{"formula": "orthorhombic Ba₂AuP", "sg": "Cmcm, no. 63", "xc": "r2SCAN+rVV10", "E_f [eV per atom]": -0.96}
{"formula": "rhombohedral SmCuO₃", "sg": "R3̄c, no. 167", "xc": "r2SCAN+U", "shear modulus [GPa]": 88, "Young's modulus [GPa]": 228}
{"formula": "trigonal Ba₄Lu₄HfO₁₂", "sg": "P3̄, no. 147", "xc": "HSE06", "calculated minimum direct band gap [eV]": 5.45}
{"formula": "trigonal Li₂Ca₅Si₄S₈", "sg": "P3̄m1, no. 164", "xc": "r2SCAN+rVV10", "E_f [eV per atom]": -1.64}
{"formula": "ThNi2Si2", "sg": "I4/mmm", "case": "(112) surface, no spin", "xc": "r2SCAN", "γ_surf [J/m^2]": 1.76}
{"formula": "rock-salt ScSe", "sg": "Fm-3m", "case": "spin-orbit: if heavy", "xc": "linear response in r2SCAN", "λ_e-ph": 1.50}
{"formula": "orthorhombic Sb₂O₃F₃", "sg": "Amm2, no. 38", "xc": "r2SCAN+rVV10", "calculated band-gap energy [eV]": 0.00}
{"formula": "rhombohedral Mg₄Ni₆Ge₂AsO₁₆", "sg": "R3m, no. 160", "xc": "r2SCAN+U", "remark": "the magnetic order is undecided", "magnetic moment per atom [μB/atom]": 0.03}
{"formula": "orthorhombic RaSnS₃", "sg": "Pnma, no. 62", "xc": "HSE06+D3", "calculated band-gap energy [eV]": 1.81}
{"formula": "Y3Zn2Al2Si4", "sg": "P63/mmc", "xc": "r2SCAN", "E_f [eV per atom]": -0.60}
{"formula": "rhombohedral LuScPdB₃C₃Bi", "sg": "R3, no. 146", "xc": "r2SCAN", "E_f [eV per atom]": -0.46}
{"formula": "YHfN2", "sg": "Fd-3m", "xc": "r2SCAN", "E_f [eV per atom]": -1.99}
{"formula": "rhombohedral Ge₂Si₃As", "sg": "R3̄m, no. 166", "case": "temperature: 300", "xc": "Boltzmann equation in r2SCAN+D4", "direction-averaged lattice contribution to the thermal conductivity at 300 K from Boltzmann transport theory at the r2SCAN level [W m⁻¹ K⁻¹]": 29.82, "mode-averaged phonon linewidth normalized by frequency at 300 K in r2SCAN with van der Waals corrections [%]": 0.3, "off-diagonal share of the lattice thermal conductivity at 300 K from r2SCAN Boltzmann transport [%]": 0.00}
{"formula": "orthorhombic HfSnS₃", "sg": "Pnma, no. 62", "case": "(1 0 3) surface plane", "xc": "r2SCAN+rVV10", "γ_surf [J/m^2]": 0.30}
{"formula": "orthorhombic MgNiB₈O₁₄", "sg": "Amm2, no. 38", "xc": "r2SCAN+U", "shear modulus [GPa]": 142, "Young's modulus [GPa]": 353}
{"formula": "Au4Be3", "sg": "P4/mmm", "xc": "r2SCAN", "E_f [eV per atom]": -0.09}